According to transition-state theory on optB88-vdW//r2SCAN+rVV10, the reaction O-[C4H12NSi]* + RuCp2 → O-Ru(C5H5)* + [C4H12NSi]C5H5 (RuCp2 = bis(cyclopentadienyl)ruthenium) at a full inhibitor layer of bis(dimethylamino)dimethylsilane (bound by SiMe2(NMe2)2 + H* → SiC4H12N* + C2H7N; 2.1 per nm²) on a-SiO₂ with an OH site density of 4.1 sites/nm² (1.45 nm² supercell, gas pressure 10 Pa) (remark: not checked against measurements; a higher saddle may lie on the way; from a constrained structure, not a true saddle; one patch of a glass that a learned potential made; the slab has a lower form; with estimated vibrations) has a log10 of the net rate per site in s⁻¹, ignoring competing reactions (150 °C) of -39.0, a log10 of the net rate per site in s⁻¹, ignoring competing reactions (250 °C) of -31.7 and a log10 of the net rate per site in s⁻¹, ignoring competing reactions (350 °C) of -26.7.